DFT results

r2SCAN+U gives triplite-type Co2(PO4)F a maximum local magnetic moment of 2.63 Bohr magnetons, a μ0M of 0.00 T and an E(lowest non-FM order) − E(FM) of -5 meV per magnetic atom.